Calculated properties

r²SCAN predicts that Sc5Si6 (No. 65) has a crystal density of 3.34 g/cm3, an energy relative to the most stable decomposition products of 29 meV atom⁻¹, an E_coh of 5.14 eV atom⁻¹ and a density of states at the Fermi level of 0.37 per eV per atom.

r²SCAN gives the (211) surface of Ga3Al4SbAs6 (C2) a γ_surf of 0.8 J/m².

r²SCAN+rVV10 predicts that interstitial Ag in Li2CdSnTe4 (Pmn21) has a M_tot(host cell + one Ag atom) − M_tot(host cell) of 0.00 μ_B.

r²SCAN gives BaSc3O5 (No. 63) a calculated band gap of 0.0 eV.

GGA-PBEsol predicts that Y4Pt2N (No. 227) has a crystal density of 9.05 g/cm3 and an energy relative to the most stable decomposition products of 54 meV atom⁻¹.

r²SCAN predicts that the (100) surface of CoNiSn3 (Pnnm) has a r2SCAN E_ads(H2S, molecular) of -0.16 eV.

r²SCAN predicts that V3Ga2C2 (No. 194) has an atomic volume of 12 A^3/atom.

LDA predicts that Pt3AgB (No. 189) has a crystal density of 17.09 g/cm3, an energy relative to the most stable decomposition products of -41 meV atom⁻¹ and a density of states at the Fermi level of 0.36 per eV per atom.

HSE predicts that BiCmV6O18 (No. 1) has a calculated band gap of 4.0 eV.

r²SCAN gives an interstitial H atom in La2MgNi2 (No. 127) a binding energy of a single interstitial H atom of 0.70 eV, a volume occupied by a single inserted H atom of -1.5 Å³ and a M_tot(host cell + one H atom) − M_tot(host cell) of 0.00 μ_B.

r²SCAN gives Zr16Si4C5N15 (01-13) (No. 156) a γ_surf of 2.4 J/m².

r²SCAN gives BeWN2 (No. 186) a high-frequency dielectric constant ε∞ (r2SCAN) of 10.28.

r²SCAN predicts that Cs4Co2VReN7 (No. 2) has an atomic volume of 20 A^3/atom.

r²SCAN gives Cs4Zn3F10 (No. 64) a crystal density of 4.91 g/cm3, an energy relative to the most stable decomposition products of -4 meV atom⁻¹ and an E_coh of 3.76 eV atom⁻¹.

r²SCAN predicts that Li2Mg3Al2Te2Se5 (No. 164) has a shear modulus G of 21 GPa and a Young modulus of 53 GPa.

r²SCAN predicts that TaSbO4F2 (No. 2) has a crystal density of 6.11 g/cm3, an energy relative to the most stable decomposition products of 18 meV atom⁻¹ and an E_coh of 5.45 eV atom⁻¹.

HSEsol predicts that Zn3BeS4 (No. 121) has a net magnetization of 0.0 Bohr magnetons per atom.

GGA-PBEsol gives TaIr5Zn2 (No. 139) an E_form of -0.4 eV atom⁻¹.

r²SCAN gives Sc2CuSi2 (P4/mbm) an atomic volume of 17 A^3/atom.

r²SCAN+U predicts that MoO(PO4) (No. 9) has an E_form of -2.2 eV atom⁻¹.

r²SCAN gives the (010) surface of Sr4CdSn11O16 (P1) a γ_surf of 0.5 J/m².

r²SCANh predicts that BiRhHf14Ti8O48 (No. 35) has an atomic volume of 12 A^3/atom.

r²SCAN gives SnV2Br6 (No. 10) an E_form of -1.1 eV atom⁻¹.

vdW-DF-cx predicts that Ga3W2Se7 (No. 174) has an atomic volume of 23 A^3/atom.